When the (1 1 0) surface of nantokite (CuCl) (film 7.5 angstroms in thickness) is calculated with HSE06, the ionization energy is 6.5 eV.

We ran SCAN on Hf3Rh3SiGe2 [No. 174] (remark: doubtful: it includes the strain energy of another functional's geometry) and found that its ΔE_f is -1.0 eV per atom.

We ran PBE on a neutral Ti vacancy in FeB-type TiSi [Pnma] (32-atom cell, Si-rich) and found that its E_f is 1.7 eV.

We ran PBE+D3(BJ) on Li4H3ZnN3 [Imm2] (remark: doubtful: it includes the strain energy of another functional's geometry) and found that its ΔE_f is -0.6 eV per atom.

We ran PBEsol+D3(BJ) on Li_{Zn} in beta-brass (CuZn) [No. 221] (doped with 6.25% lithium) and found that its density of states N(E) averaged over approximately E_F ± 0.4 eV is 0.255 states/eV per atom.

When the (1 1 0) surface of NaLiSe [No. 216] (film 13.8 angstroms in thickness) is calculated with HSE06@PBE (remark: doubtful: the cells may differ in a second way, such as a distortion that only some of them made, so their differences needn't come from the stated change), the ionization energy is 5.1 eV.

We ran LDA on an isolated sheet of graphite (C) [No. 194] (thickness 1 layer) and found that its lowest optical-branch frequency at the BZ center (negative for an imaginary mode) is 895.2 cm^-1.

When NaAgClBr [No. 160] is calculated with PBEsol, the ΔE_f is -1.1 eV per atom.

When the (11-20) surface of BiSb [No. 160] (film 4.5 angstroms in thickness) is calculated with HSE06@PBE (remark: doubtful: the step to a band edge, which was taken from another method's bands, may not hold here), the computed direct band gap is 0.313 eV.

We ran PET-OMat-S+D3(BJ) (machine-learned potential) on Mg2SnZn3S3Se3 [No. 157] and found that its ΔE_f is -0.8 eV per atom.

We ran PBEsol on spinel Zn2SnO4 [Fd-3m] and found that its a is 8.651 Å, its calculated density is 6.433 g/cm^3, its avg. NN distance r_NN is 2.018 Å and its average nearest-neighbor distance around Sn (CN = 4) is 1.985 Å. In experiments on it, a = 8.7 Å (spinel, inverse spinel) and the density is 6.393 g/cm³ (spinel, X-ray density).

We ran PBEsol on the (11-20) surface of Li2ZnSi3 [No. 156] (film 8.1 angstroms in thickness) and found that its density of states N(E) averaged over approximately E_F ± 0.2 eV is 0.267 states/eV per atom.

When Cs2CoNiCl6 [No. 164] is calculated with PBE, the highest spin moment of any atom is 2.499 Bohr magnetons.

We ran WC on InBi [P4/nmm] and found that its density of states N(E) averaged over approximately E_F ± 0.2 eV is 0.270 states/eV per atom.

When BeBrCl [No. 46] is calculated with r²SCAN+D3(BJ), the average nearest-neighbor distance around Cl (CN = 2) is 2.025 Å.

We ran HSEsol on the (0 0 1) surface of B1 LiCl (film 7.6 angstroms in thickness) and found that its electron affinity (EA) is 1.0 eV.

When Ba3Pb2Ge7 [No. 12] is calculated with PBE, the computed bandgap is 0.0 eV.

We ran LDA on the (010) surface of GeSi4C [Imm2] (7.3 Å film) and found that its density of states N(E) averaged over approximately E_F ± 0.2 eV is 0.197 states/eV per atom.

When Si substituting for Al in YInScAlO6 [R3] (1 in 4) is calculated with r²SCAN+D3(BJ) (remark: doubtful), the total spin magnetic moment of the cell is 0.407 Bohr magnetons and the highest spin moment of any atom is 0.016 Bohr magnetons.

When neutral Cu_{Al} in Ti2CuAl [No. 47] (32-atom cell, chemical potentials of the pure elements) is calculated with PBEsol, the E_f is 0.8 eV.

When As_{Si} in Ge2Si [No. 11] (1 out of 8) is calculated with r2SCAN (remark: doubtful: it includes the strain energy of another functional's geometry), the energy of substitution is 0.4 eV.

We ran r2SCAN on neutral H_{i} in face-centered cubic Ir (36-atom cell, chemical potentials of the pure elements) and found that its E_f is 1.1 eV.

We ran PBEsol on baddeleyite-type TiO2 [P21/c] and found that its a is 4.784 Å, its b lattice parameter is 4.866 Å and its unit-cell parameter c is 5.004 Å.

We ran PBEsol+D3 on the (11-20) surface of MgZnO2 [No. 156] (film 8.2 angstroms in thickness) (remark: doubtful: it includes the strain energy of another functional's geometry) and found that its specific surface energy is 1.6 J/m2.